crystal	space group	theory	remark	energy of mixing from BiNi and SbNi in the P63/mmc structure [meV/atom]
Bi5SbNi6	R32	PBE	doubtful: it includes the strain energy of another functional's geometry	2.741